Computed values

With r2SCAN, we obtain for Ag₂Zn₃ [R3̄m, rhombohedral] a states at the Fermi level per eV per atom of its element (Ag 4d) of 0.031 and a states at the Fermi level per eV per atom of its element (Zn 3d) of 0.006. Calculations on CaBe2Ge2-type As₂Pt₂Sr with r2SCAN yield a states at the Fermi level per eV per atom of its element (Sr 4d) of 0.41, a states at the Fermi level per eV per atom of its element (Pt 5d) of 0.54, a states at the Fermi level per eV per atom of its element (As 4s) of 0.083 and a states at the Fermi level per eV per atom of its element (As 4p) of 0.57. Calculations on Ca₂Ge₃Rh₄Sb [P4̄m2, tetragonal] with r2SCAN yield a states at the Fermi level per eV per atom of its element (Ca 3d) of 0.35, a states at the Fermi level per eV per atom of its element (Rh 4d) of 0.46, a states at the Fermi level per eV per atom of its element (Ge 4s) of 0.051, a states at the Fermi level per eV per atom of its element (Ge 4p) of 0.37, a states at the Fermi level per eV per atom of its element (Sb 5s) of 0.037 and a states at the Fermi level per eV per atom of its element (Sb 5p) of 0.43. Calculations on Co₄Ge₁₃Y₃ [Pm3̄n, cubic] with r2SCAN yield a states at the Fermi level per eV per atom of its element (Y 4d) of 0.28, a states at the Fermi level per eV per atom of its element (Co 3d) of 0.36, a states at the Fermi level per eV per atom of its element (Ge 4s) of 0.036 and a states at the Fermi level per eV per atom of its element (Ge 4p) of 0.21. Calculations on La4Te7 [P-42m] with r2SCAN+rVV10 yield a states at the Fermi level per eV per atom of its element (La 5d) of 0.16, a states at the Fermi level per eV per atom of its element (La 4f) of 0.032, a states at the Fermi level per eV per atom of its element (Te 5s) of 0.005 and a states at the Fermi level per eV per atom of its element (Te 5p) of 0.10. With r2SCAN, we obtain for RhIr2Ga8 [C2/m] a states at the Fermi level per eV per atom of its element (Rh 4d) of 0.34, a states at the Fermi level per eV per atom of its element (Ir 5d) of 0.26, a states at the Fermi level per eV per atom of its element (Ga 4s) of 0.052 and a states at the Fermi level per eV per atom of its element (Ga 4p) of 0.15. With r2SCAN, we obtain for Ga₃NiY₂ [Pmm2, orthorhombic] a states at the Fermi level per eV per atom of its element (Y 4d) of 0.64, a states at the Fermi level per eV per atom of its element (Ni 3d) of 0.51, a states at the Fermi level per eV per atom of its element (Ga 4s) of 0.014 and a states at the Fermi level per eV per atom of its element (Ga 4p) of 0.33. Calculations on CaIrSrZn [R3m, rhombohedral] with r2SCAN+rVV10 yield a states at the Fermi level per eV per atom of its element (Sr 4d) of 0.70, a states at the Fermi level per eV per atom of its element (Ca 3d) of 0.48, a states at the Fermi level per eV per atom of its element (Ir 5d) of 0.64 and a states at the Fermi level per eV per atom of its element (Zn 3d) of 0.025.